Simulation summary

According to LAK on r2SCAN geometries, an O atom (bonded to 2 In and 1 Ga; 3.57 Å from the defect) at interstitial H (charge +1; as a hydroxyl; nearest metals Ga at 2.4 Å, Zn at 2.7 Å, In at 2.7 Å, Ga at 2.8 Å and In at 3.2 Å) in amorphous mixed oxide of indium, gallium and zinc in the atomic proportions 3:2:1 (remark: such values missed their lab check; a learned potential made the glass) has a ¹⁷O quadrupolar coupling constant C_Q of 5.10 MHz.
At the r²SCAN level, an O atom (bonded to 3 In and 1 Zn; 2.56 Å from the defect) at an O vacancy with one H 4.1 Å away (charge -1; as H on metal; the missing O was bonded to 3 In and 1 Ga; the metals nearest to the vacant site are In at 1.6 Å, In at 1.7 Å, In at 2.5 Å, In at 3.3 Å and In at 3.4 Å) in amorphous mixed oxide of indium, gallium and zinc in the atomic proportions 4:1:1 (remark: such values missed their lab check; a learned potential made the glass; it may ionize in a larger cell; metals trap two of the electrons, and in HSE06 such forms are almost never as stable as charge +1) shows a ¹⁷O quadrupolar coupling constant C_Q of -4.21 MHz and a quadrupolar asymmetry of 0.48.
At the LAK on r2SCAN geometries level, an O atom (bonded to 2 Ga and 1 Zn at 1.88 to 1.95 Å) in amorphous Ga-Zn oxide (Ga:Zn = 1:2) (defect-free, quenched sample 5) (remark: such values missed their lab check; a learned potential made the glass) shows a ¹⁷O quadrupolar coupling constant C_Q of 4.59 MHz.
At the r2SCAN with semicore states level, an O atom (bonded to 1 In and 3 Zn at 1.97 to 2.17 Å) in amorphous indium zinc oxide with an atomic In:Zn ratio of 1:3 (non-defective cell, melt-quench realization 7) (remark: such values missed their lab check; a learned potential made the glass) shows a ¹⁷O quadrupolar coupling constant C_Q of -3.77 MHz.